{"formula": "CsRbZrCl6", "sg": "F-43m", "case": "+1.6% uniaxial strain along [110]", "xc": "PBE", "remark": "doubtful", "directionally averaged hole effective mass (harmonic mean) [m₀]": 2.173}